First-principles data

According to r2SCAN+rVV10, Sr₃LaSbTe₂Se (#160) has a density of 5.09 g/cm^3, an E_compound − E_competing phases of 48 meV/atom and a cohesive energy (E_coh) of 4.52 eV atom⁻¹.

At the DFT (r2SCAN) level, LaCuSe₂ (#14) shows a density of 6.40 g/cm^3, an E_compound − E_competing phases of -17 meV/atom and a cohesive energy (E_coh) of 4.76 eV atom⁻¹. When it is measured, the density is 6.65 g/cm³ (monoclinic, X-ray).